According to LDA, cubic titanium (Fm-3m, No. 225) (remark: doubtful: it includes the strain energy of another functional's geometry) has a total energy relative to the hexagonal close-packed (A3) phase of 55.04 meV per atom.

According to PBE, WC-type NbN (P-6m2) has a DOS near E_F (about ±0.2 eV) of 0.113 states/eV per atom.

At the MACE-MPA-0 (machine-learned potential) level, hexagonal strontium stannate (P6_3mc, No. 186) shows an E_form of -2.16 eV per atom.

According to PBE, trigonal ScCu2GaO4 (P-3m1, No. 164) (at 6 GPa) has an atomic volume of 11.8 Å³/atom.

At the HSE06@PBE level, rhombohedral Sb2Se2Te (R-3m, No. 166) shows a theoretical band gap of 0.51 eV.

According to LDA, tetragonal ScGaO3 (I4/mcm, No. 140) has an E_form of -2.90 eV per atom.

At the PBE level, body-centered cubic zirconium shows a DOS near E_F (about ±0.2 eV) of 1.753 states/eV per atom and an average Fermi velocity of 3.870 10⁵ m/s.

According to r2SCAN, orthorhombic CoPtPdMn (Pmmm, No. 47) (uniaxial strain ε = -2.4% along [010]) has a net magnetization of 0.00 μB/atom.

At the PBEsol level, orthorhombic TaHf7Si8 (Pmmm, No. 47) shows an E_form of -0.50 eV per atom.

At the PBE level, rhombohedral ZrTi2Cr2N5 (R3m, No. 160) (uniaxial strain ε = +2% along [0001]) shows a mean transverse strain ε_trans of -0.501 %.

According to PBE, rhombohedral V2Mo4Co7 (R-3m, No. 166) has a length of lattice vector a of 4.726 Å and a lattice parameter c of 25.08 Å.

According to LDA+U, YBaCuRuO5 (P4mm) has a net magnetization of 0.00 μB/atom.